ScTiAu4Al2 (P4/mmm) / MACE-MPA-0 (machine-learned potential) (remark: without LO-TO splitting) / highest optical phonon frequency at Γ: 244 cm-1
Sr2CrNbO6 (C2/m), under uniaxial strain of +3% in the [010] direction, other dimensions fixed / PBEsol (remark: not the ground state; without LO-TO splitting) / highest optical phonon frequency at Γ: 776 cm-1